Calculated properties

## amorphous InGaZnO4, O atom (bonded to 1 In, 1 Ga and 2 Zn; 3.53 Å from the defect) at interstitial H (charge -1; as H on metal; nearest metals Ga at 1.6 Å, Zn at 2.9 Å, Ga at 3.2 Å, In at 3.2 Å and Ga at 3.3 Å)
LAK on r²SCAN geometries results
remark: such values missed their lab check; a learned potential made the glass; usually not the lowest form at this charge
¹⁷O quadrupole coupling C_Q (eQV_zz/h): -3.31 MHz

## Sn(NMe2)4 adsorbed on Si(100)-(2×1), with one H on each dimer atom, coverage 0.85 per nm², reacted: split into SnC6H18N3 (on Si) and C2H6N (on Si), 1 Sn-N bond opened
r²SCAN+rVV10 results
remark: not checked against measurements; other products may be lower
reactive adsorption energy relative to the gas-phase molecule (negative = exothermic): -1.19 eV

## amorphous In-Ga-Zn-O (In:Ga:Zn = 2:1:1), In atom (bonded to 5 O at 2.02 to 2.15 Å), defect-free, melt-quenched sample 7
r²SCAN with semicore states results
remark: such values missed their lab check, which had only other elements; a learned potential made the glass
¹¹⁵In quadrupolar coupling constant C_Q: -59 MHz

## one Bi atom on free-standing graphene with a divacancy whose 4 rim atoms are replaced by N
r²SCAN+rVV10 results
remark: this method missed its lab check
binding energy at the most stable site, relative to the free atom (positive = bound): 2.85 eV
relative energy of the permeation transition state (reference: isolated atom): 1.01 eV
relative energy of the deepest site (zero: Bi atom in its bulk): -0.30 eV
formation energy of the pass-through transition state, referenced to bulk Bi: 3.56 eV
ΔE at the most stable site, relative to an adatom on the defect-free sheet: -2.67 eV
transition-state energy for passing through the sheet, relative to an adatom on the pristine sheet: 1.19 eV